Formula	Space group	Case	Theory	Remark	Result
Mo	Im-3m	free-standing 1.1 nm thick (100) film, 7 atomic layers, 300 K, current along [011]	PBEsol on rescaled r2SCAN geometries	not checked against measurements; functionals differ widely on its moments	ballistic conductance per width 15.8 G₀/nm; ballistic conductance per cross-sectional area 1.12 ×10¹⁵ S/m²; ratio to the bulk's ballistic conductance per area 0.905; ratio to the bulk's conductivity (at the same constant relaxation time) 0.460
ruthenium monoaluminide	Pm-3m, No. 221	freestanding (110) thin film (t = 1.05 nm), 5 atomic layers, with 7.9 N atoms/nm² adsorbed in an ordered layer on the top face, 300 K, current along [001]	PBEsol on rescaled r2SCAN geometries	not checked against measurements; functionals differ widely on its moments	ballistic conductance per width (Fermi level shifted by -0.2 eV) 13.4 G₀/nm; ballistic conductance per width (Fermi level shifted by -0.1 eV) 12.5 G₀/nm; ballistic conductance per width (Fermi level shifted by +0.1 eV) 11.9 G₀/nm; ballistic conductance per width (Fermi level shifted by +0.2 eV) 9.84 G₀/nm
cobalt metal	Fm-3m, No. 225	freestanding (100) thin film (t = 0.52 nm), 3 atomic layers, 300 K, current along [001]	PBEsol	not checked against measurements	ballistic conductance per width (Fermi level shifted by -0.2 eV) 11.0 G₀/nm; ballistic conductance per width (Fermi level shifted by -0.1 eV) 11.7 G₀/nm; ballistic conductance per width (Fermi level shifted by +0.1 eV) 13.2 G₀/nm; ballistic conductance per width (Fermi level shifted by +0.2 eV) 13.4 G₀/nm
titanium(III) nitride	Fm-3m, No. 225	freestanding (100) thin film (t = 0.42 nm), 2 atomic layers, 300 K, current along [001]	RPBE on rescaled r2SCAN geometries	not checked against measurements	ballistic conductance per width 6.92 G₀/nm; ballistic conductance per cross-sectional area 1.25 ×10¹⁵ S/m²; ratio to the bulk's ballistic conductance per area 1.14; ratio to the bulk's conductivity (at the same constant relaxation time) 0.945
gold	Fm-3m, No. 225	freestanding (111) thin film (t = 0.95 nm), 4 atomic layers, 300 K, current along [1-21]	r²SCAN	not checked against measurements	ballistic conductance per width 10.8 G₀/nm; ballistic conductance per cross-sectional area 0.881 ×10¹⁵ S/m²; ratio to the bulk's ballistic conductance per area 1.02; ratio to the bulk's conductivity (at the same constant relaxation time) 1.03
Ir-Al compound IrAl	Pm-3m, No. 221	freestanding (110) thin film (t = 1.06 nm), 5 atomic layers, with 7.9 H atoms/nm² adsorbed in an ordered layer on the top face, 300 K, current along [001]	RPBE on rescaled r2SCAN geometries	not checked against measurements	ballistic conductance per width (Fermi level shifted by -0.2 eV) 9.73 G₀/nm; ballistic conductance per width (Fermi level shifted by -0.1 eV) 9.02 G₀/nm; ballistic conductance per width (Fermi level shifted by +0.1 eV) 8.18 G₀/nm; ballistic conductance per width (Fermi level shifted by +0.2 eV) 7.51 G₀/nm
Rh	Fm-3m	free-standing 0.67 nm thick (110) film, 5 atomic layers, 300 K, current along [001]	PBEsol + non-self-consistent spin-orbit coupling on rescaled r2SCAN geometries	not checked against measurements; functionals differ widely on its moments	ballistic conductance per width (Fermi level shifted by -0.2 eV) 11.9 G₀/nm; ballistic conductance per width (Fermi level shifted by -0.1 eV) 12.8 G₀/nm; ballistic conductance per width (Fermi level shifted by +0.1 eV) 12.1 G₀/nm; ballistic conductance per width (Fermi level shifted by +0.2 eV) 13.5 G₀/nm
cobalt monosilicide	P213, No. 198	freestanding (100) thin film (t = 1.75 nm), 32 atomic layers, both faces Co/Si-terminated and cut 1.32 Å above the next Co/Si layer, 300 K, current along the less conductive in-plane <100> axis	r²SCAN	not checked against measurements; magnetic here, unlike the bulk, perhaps spuriously; functionals differ widely on its moments	ballistic conductance per width 3.69 G₀/nm; ballistic conductance per cross-sectional area 0.163 ×10¹⁵ S/m²; ratio to the bulk's ballistic conductance per area 2.48; ratio to the bulk's conductivity (at the same constant relaxation time) 2.22; share of the ballistic conductance in the majority spin channel 36 %
iridium	Fm-3m, No. 225	freestanding (111) thin film (t = 1.11 nm), 5 atomic layers, with 7.8 O atoms/nm² adsorbed in an ordered layer on the top face, 300 K, current along [10-1]	PBEsol on rescaled r2SCAN geometries	not checked against measurements	ballistic conductance per width 21.4 G₀/nm; ballistic conductance per cross-sectional area 1.50 ×10¹⁵ S/m²; ratio to the bulk's ballistic conductance per area 0.732; ratio to the bulk's conductivity (at the same constant relaxation time) 0.480; ratio to the clean film's ballistic conductance (along the same crystal direction) 0.809
copper dialuminide	I4/mcm, No. 140	freestanding (110) thin film (t = 1.84 nm), 17 atomic layers, both faces Al-terminated and cut 1.35 Å above the next Al layer, with 4.9 F atoms/nm² adsorbed in an ordered layer on the top face, 300 K, current along [001]	RPBE on rescaled r2SCAN geometries	not checked against measurements	ballistic conductance per width 15.4 G₀/nm; ballistic conductance per cross-sectional area 0.637 ×10¹⁵ S/m²; ratio to the bulk's ballistic conductance per area 0.564; ratio to the bulk's conductivity (at the same constant relaxation time) 0.367; ratio to the clean film's ballistic conductance (along the same crystal direction) 0.736
copper	Fm-3m, No. 225	freestanding (100) thin film (t = 5.01 nm), 28 atomic layers, 300 K, current along [011]	RPBE on rescaled r2SCAN geometries	not checked against measurements	ballistic conductance per width (Fermi level shifted by -0.2 eV) 71.5 G₀/nm; ballistic conductance per width (Fermi level shifted by -0.1 eV) 72.5 G₀/nm; ballistic conductance per width (Fermi level shifted by +0.1 eV) 74.3 G₀/nm; ballistic conductance per width (Fermi level shifted by +0.2 eV) 75.2 G₀/nm
Pt-Al compound PtAl	P213, No. 198	freestanding (100) thin film (t = 1.22 nm), 10 atomic layers, both faces Al/Pt-terminated and cut 0.92 Å above the next Al/Pt layer, 300 K, current along the more conductive in-plane <100> axis	r²SCAN	not checked against measurements	ballistic conductance per width (Fermi level shifted by -0.2 eV) 4.76 G₀/nm; ballistic conductance per width (Fermi level shifted by -0.1 eV) 4.91 G₀/nm; ballistic conductance per width (Fermi level shifted by +0.1 eV) 5.23 G₀/nm; ballistic conductance per width (Fermi level shifted by +0.2 eV) 5.63 G₀/nm
nickel monosilicide	Pnma, No. 62	freestanding (010) thin film (t = 0.5 nm), 3 atomic layers, 300 K, current along [100]	r²SCAN	not checked against measurements	ballistic conductance per width 3.80 G₀/nm; ballistic conductance per cross-sectional area 0.588 ×10¹⁵ S/m²; ratio to the bulk's ballistic conductance per area 0.909; ratio to the bulk's conductivity (at the same constant relaxation time) 0.533
MoP	P-6m2	free-standing 3.02 nm thick (0001) film, 19 atomic layers, both faces P-terminated, 300 K, current along [1-100]	PBEsol + non-self-consistent spin-orbit coupling on rescaled r2SCAN geometries	not checked against measurements	ballistic conductance per width 21.7 G₀/nm; ballistic conductance per cross-sectional area 0.561 ×10¹⁵ S/m²; ratio to the bulk's ballistic conductance per area 0.906; ratio to the bulk's conductivity (at the same constant relaxation time) 0.668
titanium monosilicide	Pnma, No. 62	freestanding (100) thin film (t = 0.65 nm), 8 atomic layers, both faces Ti-terminated and cut 0.86 Å above the next Si layer, 300 K, current along [010]	RPBE on rescaled r2SCAN geometries	not checked against measurements; very sensitive to the Fermi level	ballistic conductance per width (Fermi level shifted by -0.2 eV) 4.59 G₀/nm; ballistic conductance per width (Fermi level shifted by -0.1 eV) 2.16 G₀/nm; ballistic conductance per width (Fermi level shifted by +0.1 eV) 3.32 G₀/nm; ballistic conductance per width (Fermi level shifted by +0.2 eV) 5.30 G₀/nm
cobalt disilicide	Fm-3m, No. 225	freestanding (111) thin film (t = 0.31 nm), 3 atomic layers, both faces Si-terminated and cut 0.77 Å above the next Co layer, 300 K, current along [10-1]	r²SCAN	not checked against measurements	ballistic conductance per width (Fermi level shifted by -0.2 eV) 4.93 G₀/nm; ballistic conductance per width (Fermi level shifted by -0.1 eV) 4.64 G₀/nm; ballistic conductance per width (Fermi level shifted by +0.1 eV) 4.12 G₀/nm; ballistic conductance per width (Fermi level shifted by +0.2 eV) 3.87 G₀/nm